HSE06 run on an O vacancy holding one H in amorphous In-Ga-Zn oxide (In:Ga:Zn = 1:1:4), mean over 3 sites with 4 Zn around the site, Fermi level at the conduction band minimum, against ½O2 and ½H2 (remark: a learned potential made the glass; not checked against measurements) finished: formation energy (charge +1) = 3.06 eV
HISS run on interstitial H near the interface of Si3N4 on the polar faces of Al0.25Ga0.75N, 1.4 Å into the amorphous Si3N4 from interface 1, the metal face, (0001), of Al0.25Ga0.75N against Si3N4, bonded to 1 N at charge +1, bonded to 1 Si at charge -1, Fermi level at the VBM of Al0.25Ga0.75N, against H2 molecules (remark: one site in one model; not checked against measurements) finished: formation energy (charge +1) = -3.32 eV
CCSD(T)//ωB97X-D3(BJ) run on gas-phase dissociative electron attachment e⁻ + B(vinyl)Cl2 → B(vinyl)Cl + Cl⁻ (remark: not checked against measurements) finished: thermochemical threshold energy at 0 K = 1.66 eV
optB88-vdW//rev-vdW-DF2 run on the reaction cyclo[CH2CH2CH2CH2CH2CH2]* → cyclo[CH2CH2CH2CH2CH2CH]* + H* on Al-terminated γ-TiAl(110) (remark: the same calculation in rev-vdW-DF2 missed its lab check) finished: activation barrier from the adsorbed reactant = 1.56 eV, energy of the transition state relative to the gas-phase reactant = 1.07 eV
RPBE ΔSCF on r2SCAN+rVV10 geometries run on pristine platinum (111) substrate, Cl atom (in Cl3Hf; bonded to Hf, and to Pt of the surface) of the adsorbed product of the step HfCl4 → HfCl3* + Cl*, coverage 0.94 × 10¹⁴ cm⁻² (remark: not checked against measurements; the program warned about the relaxation's electronic state; the product may have lower forms) finished: core-level Cl 2p3/2 binding-energy shift (relative to Cl bonded to Hf in gaseous HfCl4, after adding the adsorbate-free surface's work function) = -2.44 eV
RPBE on rescaled r2SCAN geometries run on tetragonal Al2 Cu1 (space group I4/mcm), C interstitial defect, lowest-energy site, C coordinated by 4 Al, relative to C in diamond (remark: not checked against measurements) finished: solution energy (without zero-point energy) = 1.13 eV
PBEsol run on Al8Mo3 (space group C2/m), antisite disorder, long-range order parameter 0.01, where 1 is ordered and 0 random (remark: a cell changed shape, which a film might not allow) finished: density of states at the Fermi level = 0.53 states/(eV atom), energy above the perfect crystal = 0.239 eV/atom
DD-PBE0 on HSE06 geometries run on monoclinic Ga1 In1 O4 Zn1 (space group P2/m), O-site N, Ga and Zn ordered in rows, charge 0, spin 1/2, on the O site with 2 Ga and 2 Zn at a mean 2.03 Å, about Cs symmetry, nucleus: Ga with 4 O at 1.87 to 2.20 Å and 1 N at 1.92 Å, 1.92 Å from the atom with the most spin, mean of 2 alike finished: net spin on the atom (in its Voronoi cell) = -0.007 electrons
r2SCAN-D4//ωB97X-D3(BJ) run on gas-phase dissociative ionization e⁻ + GeCl2(OMe) → GeCl2⁺ + OCH3 + 2 e⁻ (remark: not checked against measurements) finished: thermochemical threshold energy at 0 K = 11.69 eV
r²SCAN run on interstitial Cu in a-SiCN:H with 21 at.% H, q = 0, average of the lowest-energy sites of the cells (remark: not checked against measurements; the glass is a bond-switching model; charge or spin leaves the guest in some cells; the guest binds to a flaw of the glass in some cells; the glass settled further in some cells) finished: solution energy (against bulk Cu) = 0.74 eV, solution energy (against a free Cu atom) = -3.16 eV
HSE06 run on O vacancy near the amorphous Al₂O₃/amorphous InGaZn₄O₇ interface, z = 5.2 Å into a-Al₂O₃ (z = 0 at interface 1), bonding neighbors: 3 Al (remark: one site in one model) finished: net spin moment (charge state 0) = 0.00 μB, shortest distance across the vacancy, Al-Al (charge state 0) = 2.90 Å
B3LYP-D4/C-PCM run on second transition state in the aqueous cleavage of the Si-N bond of SiF3-NHSiH3 (a cluster model of silicon nitride) by water (helped by acetic acid), 3 further explicit waters, etchant at 1 mol/L, associative path; at this point: H transfer finished: Si-N distance (bond to the leaving group) = 1.711 Å, magnitude of the imaginary frequency = 372 cm-1
r²SCAN run on interstitial N at the metastable form of the coincidence interface of IrAl(110) with O-terminated α-quartz SiO2(0001), one impurity atom per 1.27 nm², near-coincidence match of 10:6 surface cells, in-plane rotation 0°, misfit accommodated by straining SiO₂ 1.4% and -0.6% (remark: not checked against measurements; an idealized interface, with no sites tried inside the SiO2; the partner has distorted; the clean interface may be only metastable; the host has moments that may be an artifact) finished: segregation energy from an interstitial site in bulk IrAl (negative if bound) (most stable site) = -3.74 eV
ωB97M(2)//PBE0-D3(BJ) run on gas-phase reaction TaCl5 + HF → TaFCl4 + HCl finished: reaction enthalpy at 298 K = -32.0 kJ/mol
r2SCAN+rVV10 run on wurtzite GaN with 4.17% Er on the cation sublattice, zero stress, single Ga₄₆Er₂N₄₈ SQS, homogeneous polarization switching via the nonpolar h-BN-like phase (remark: 4f levels left out) finished: volume per cation site (at the transition state) = 22.59 Å³, c/a ratio (at the transition state) = 1.411, computed band gap (at the transition state) = 1.83 eV
r2SCAN+rVV10 run on 4H-polytype SiC(0001̄) covered by H, reaction SiHCl(g) + H* → SiH2Cl* (insertion in a surface bond) at a surface C atom, 0.98 nm² surface cell finished: zero-point correction to the activation barrier (from the adsorbed state) = -0.04 eV, zero-point correction to the transition-state energy (relative to the separated reactants) = -0.05 eV, zero-point correction to the adsorption energy before reaction = 0.00 eV, zero-point correction to the reaction energy (from the separated reactants to the product) = 0.06 eV
RPBE on rescaled rev-vdW-DF2 geometries run on one germanium atom incorporated on the niobium sublattice of NbSi₂ at 0.7 Å below the silicon-terminated (101̄2) face, Ge moves off-site on relaxation (remark: the same calculation in rev-vdW-DF2 missed its lab check on pure metals; a host atom moved far off its site) finished: substitution energy (Ge taken from solid Ge, Nb returned to solid Nb) = 1.93 eV, segregation energy (from the like site 4.1 Å deep, negative if this site is favored) = -2.38 eV
ωB97M-V/SMD//B3LYP-D4 with no outer waters run on In(NO₃)₂(H₂O)₄⁺ (aq), octahedral, singlet, ligand bound by 2 O; ligand, in any protonation state: nitrate finished: intrinsic atomic orbital charge on In = 1.67 e, mean intrinsic atomic orbital charge per NO3 ligand = -0.71 e, mean intrinsic atomic orbital charge per water ligand = 0.19 e, intrinsic atomic orbital charge on the most positive H = 0.448 e
r²SCAN run on cubic Al1 Ir1 (space group Pm3̄m), O interstitial defect, 1 bar O₂ atmosphere, in the absence of compound formation (remark: not checked against measurements; the real crystal is probably full of vacancies, unlike this ideal one) finished: log10 of the solubility in O atoms per host atom (100 °C) = -19.0, log10 of the solubility in O atoms per host atom (400 °C) = -12.4, log10 of the solubility in O atoms per host atom (800 °C) = -9.3
a collision-limit estimate on ωB97M-V//PBE0-D3(BJ) with Lindemann falloff run on gas-phase reaction SiF2 → SiF + F (remark: not checked against measurements) finished: log10 of an upper bound on the rate constant in s⁻¹ (300 °C, in 100 Pa of N2) = -48.6
r2SCAN + Boltzmann transport with a constant mean free path run on rhombohedral Pt1 Te1 (space group R3̄m), r2SCAN-optimized geometry (remark: not checked against measurements; without dispersion, so weakly bound layers or chains may lie too far apart) finished: transverse orbital magnetoresistance Δρ/ρ (averaged over three axes, with field times mean free path at 100 T nm) = 0.74 %, transverse orbital magnetoresistance Δρ/ρ (averaged over three axes, with field times mean free path at 1000 T nm) = 25 %, longitudinal orbital magnetoresistance Δρ/ρ (averaged over three axes, with field times mean free path at 100 T nm) = 0.58 %, longitudinal orbital magnetoresistance Δρ/ρ (averaged over three axes, with field times mean free path at 1000 T nm) = 22 %
r2SCAN-D4//PBE0-D3(BJ) run on the gas-phase reaction Bi(OMe)3 → BiH(OMe)2 + HCHO (remark: not checked against measurements) finished: activation enthalpy at 298 K (one step) = 154.2 kJ/mol
r2SCAN+rVV10 run on wurtzite Al₀.₇₅Sc₀.₂₅N with 16.7% Y on the cation sublattice, (0001)-oriented film at +2% biaxial strain, single Al₂₈Sc₁₂Y₈N₄₈ special quasirandom structure, monodomain (remark: not checked against measurements) finished: piezoelectric constant e33 = 3.08 C/m², piezoelectric constant e31 = -0.71 C/m², piezoelectric constant e15 = -0.17 C/m², piezoelectric constant e31,f of a clamped film = -2.98 C/m²
r²SCAN run on amorphous In-Ga oxide (In:Ga = 1:2), O atom (bonded to 2 In and 2 Ga; to 2 In and 1 Ga without the defect; 2.96 Å from the defect) at interstitial H (charge -1; as a hydroxyl; nearest metals Ga at 2.3 Å, Ga at 2.5 Å, In at 2.7 Å, Ga at 2.9 Å and In at 3.1 Å) (remark: such values missed their lab check; a learned potential made the glass; metals trap two of the electrons, and in HSE06 such forms are almost never as stable as charge +1) finished: quadrupole coupling C_Q of ¹⁷O = 3.33 MHz, field-gradient asymmetry η = 0.85
CCSD(T)//ωB97X-D3(BJ) run on the gas-phase dissociative ionization e⁻ + GeCl2Br → GeCl2⁺ + Br + 2 e⁻ (remark: not checked against measurements) finished: thermochemical threshold energy at 0 K = 11.48 eV
transition-state theory with Eckart tunneling on ωB97M-V//ωB97X-D3(BJ) run on gas-phase ligand exchange between SiCl(CH₃)₃ and AlH₃ to form SiHCl(CH₃)₂ and AlH₂(CH₃) (remark: not checked against measurements) finished: log10 of the rate constant in cm³ molecule⁻¹ s⁻¹ (100 °C, high-pressure limit) = -27.6, log10 of the rate constant in cm³ molecule⁻¹ s⁻¹ (200 °C, high-pressure limit) = -24.7, log10 of the rate constant in cm³ molecule⁻¹ s⁻¹ (300 °C, high-pressure limit) = -22.8, log10 of the rate constant in cm³ molecule⁻¹ s⁻¹ (400 °C, high-pressure limit) = -21.4
r2SCAN on r2SCAN+rVV10 geometries run on a-HfO₂ (6.7 OH/nm²), Cl atom (in Cl3Hf; bonded to Hf; one of 2 alike) of the adsorbed product of the step O-H* + HfCl4 → O-HfCl3* + HCl, coverage 0.84 × 10¹⁴ cm⁻² (remark: one small patch, and a learned potential made the glass; the product may have lower forms) finished: Bader charge of Cl (ground state) = -0.65 e, Bader charge of Cl (with the core hole, counting its charge) = 0.10 e, adsorbate's gain of Bader electrons with the core hole (which overstates the charge transfer) = 0.21, range of the initial-state Cl 2p3/2 shifts over the like atoms (highest less lowest) = 0.34 eV
HSE06-D3(BJ)//r2SCAN+rVV10 with a ωB97M-V cluster correction run on a-SiO₂ (4.1 F/nm²), etch step (*O)SiF3 + HF(g) + NH3(g) → *OH + NH3(g) + SiF4(g) (HF breaking the last Si-O back bond, with NH3 as the proton's relay; once the site has reacted with 1 HF), at the Si atom initially coordinated to three F at 1.56, 1.57 and 1.57 Å and one O at 1.61 Å, breaking the 1.61 Å bond, 1.45 nm² supercell (remark: not checked against measurements; a lower adsorbed state, with the proton already passed, may exist; one patch of a glass that a learned potential made; one site of one small amorphous model; the surface is metastable, as it has a lower form) finished: co-adsorption energy of both molecules before reaction (negative if bound) = -1.14 eV
HSE06 on r2SCAN geometries run on Ge (space group Fd-3m), Pt on Ge's site at the perfect screw dislocation, Burgers vector 1/2⟨110⟩, line along ⟨110⟩, core structure: glide set, reconstructed with a double period, one defect per 16.1 Å of line (remark: the same calculation in r2SCAN missed its lab check in Si; an electronic state is unsure) finished: binding energy to the dislocation (positive if they attract, charge 0) = 1.38 eV
r²SCAN run on non-crystalline In–Ga–Zn oxide with [In]:[Ga]:[Zn] = 3:1:1, O atom (bonded to 2 In and 1 Ga; 2.97 Å from the defect) at an O vacancy holding two H (charge +2; as one H on metal and a hydroxyl; the missing O was bonded to 1 In and 3 Zn; nearest metals In at 2.0 Å, Zn at 2.1 Å, Zn at 2.3 Å, Zn at 2.8 Å and Zn at 3.1 Å) (remark: not checked against measurements; a learned potential made the glass; without the cell's charged background, about 0.2 eV higher per unit of positive charge; with the core hole its sign may differ) finished: initial-state O 1s binding-energy shift (relative to its element's mean in the defect-free film) = -0.54 eV, initial-state O 1s binding-energy shift (relative to the same atom without the defect) = 0.02 eV
HISS run on zinc-blende SiGe (space group F-43m), Sb on Si's site next to a vacancy of Ge, an ordered alloy, net spin 1 μB at charge 0 and 0 μB at charge -1 (remark: the same atoms are lower as another defect; may be a broken-symmetry spin state; it has rearranged away from the named sites; this method missed its lab check) finished: transition level above valence band (0/-1) = 1.12 eV, transition level below conduction band (0/-1) = 0.24 eV
rev-vdW-DF2 run on otherwise unpassivated Si(001)-2×1 surface, band of the bend of SnH bonded to three Si (2 modes per cell) at the reacting site before the step Cl* + H* → HCl(g) (at neighbouring atoms of two dimers in one row (Si-Cl and Sn-H)), cell area 2.4 nm² finished: harmonic wavenumber (intensity-weighted mean) = 433 cm-1